Calculated properties

Task: estimate the r²SCAN+rVV10//rev-vdW-DF2 result for NO/IrAl(110), Al/Ir-terminated surface (lateral cell area: 1.02 nm²) (remark: not checked against measurements; at best metastable in rev-vdW-DF2; may be too high, as it was run without spin).
Answer: integral adsorption energy per adsorbate at 13.7 nm⁻² (negative if bound) -1.18 eV

Q: What does HSE06 on r²SCAN geometries give for the pure edge threading dislocation with b = 1/3⟨11-20⟩ in Al1 N1 in P63mc (Burgers vector 1/3⟨11-20⟩, line along [0001], glide plane (1-100), core structure: 4 ring, dipole array with cores 18 Å apart) (remark: not checked against measurements)?
A: The total dislocation energy per unit length, core plus elastic is 2.688 eV/Å.

Task: estimate the r²SCAN+rVV10 result for a C atom (bonded to 3 H and Al, and to Si of the surface) of intact adsorbed AlMe2Cl on bare β-Si3N4 (0001) surface (areal coverage of 0.67 per square nanometer) (remark: the surface is metastable, as it has a lower form; at best metastable, as a reacted form is lower).
Answer: minimum C–H bond length 1.09 Å, largest bond length d(C–H) 1.11 Å, carbon–aluminum bond length 2.22 Å, carbon–silicon bond distance to the surface 1.90 Å and Δz above the uppermost heavy atom of the adsorbate-free surface 1.4 Å

Q: What does ωB97M-V/SMD//B3LYP-D4 give for the solute Ge(OH)3-SiH3 in liquid H2O (starting species, no attack yet on the dash-marked bond)?
A: The WBI of the Ge–Si bond to the leaving group is 0.90, the q_IAO(central Ge) is 1.35 e, the IAO charge q(Si) of the leaving atom is 0.41 e, the E_HOMO is -10.209 eV and the orbital energy of the possibly diffuse LUMO is 0.716 eV.